## nickel monoaluminide (space group #221), atomic hydrogen adsorbed on the (110) surface, H at the step of the unreconstructed (5 4 -1) vicinal (step line [1-11], 10.5 Å terraces, 9.9 Å of step per H), neighbours 1 edge Ni and 1 edge Al
PBEsol results
remark: not checked against measurements; on a coarse k-mesh; may be a saddle
relative energy (lowest-energy step site set to zero): 0.14 eV